Calculated properties

[DFT-r2SCAN] heavily Mn-doped 4H-SiC (P6_3mc) with 2.78% substitution on the Si sublattice (1.3×10²¹ cm⁻³), periodic array of neutral dopants, site beside 4 C (quasi-cubic), at the undoped r2SCAN lattice, lowest competing form, moved to the site beside 4 C (hexagonal), site symmetry 3m (remark: not checked against measurements): total-energy difference from the preferred dopant configuration with site point group 3m = 0.03 eV, mean nearest-neighbour distance of manganese = 1.960 angstrom, minimum nearest-neighbour distance of Mn = 1.954 angstrom, d_max(Mn–NN) = 1.962 angstrom, deviation of the manganese position from the ideal site = 0.01 angstrom, supercell magnetic moment per dopant atom = 3 Bohr magnetons
[DFT-r2SCAN] Ca-substituted GaSb (F-43m, 3.12% Ca occupancy on the Ga site, 5.5×10²⁰ cm⁻³), periodic array of neutral dopants, at the undoped r2SCAN+rVV10 lattice, second-lowest competing form, site symmetry 3m (remark: not checked against measurements): total-energy difference from the preferred dopant configuration with site point group 3m = 0.24 eV, mean nearest-neighbour distance of calcium = 2.983 angstrom, minimum nearest-neighbour distance of Ca = 2.968 angstrom, d_max(Ca–NN) = 2.988 angstrom, deviation of the calcium position from the ideal site = 0.74 angstrom
[DFT-r2SCAN] Zn-doped 4H-SiC (P6₃mc, 1.56% of Si sites substituted, 7.6×10²⁰ cm⁻³), periodic array of neutral dopants, site beside 4 C (hexagonal), at the undoped r2SCAN lattice, a competing form, moved to the site beside 4 C (quasi-cubic), site symmetry 3m (remark: not checked against measurements): total-energy difference from the preferred dopant configuration with site point group 3m = 0.11 eV, mean nearest-neighbour distance of zinc = 2.034 angstrom, minimum nearest-neighbour distance of Zn = 2.003 angstrom, d_max(Zn–NN) = 2.044 angstrom, deviation of the zinc position from the ideal site = 0.04 angstrom